DFT results

the study of adsorption in HSE06 (starting from r2SCAN's structures) predicts that the (100) surface of tetragonal Na2InAlTe4 [I-4, #82] has a ΔE_ads(CO) at the HSE06 level of -0.15 eV.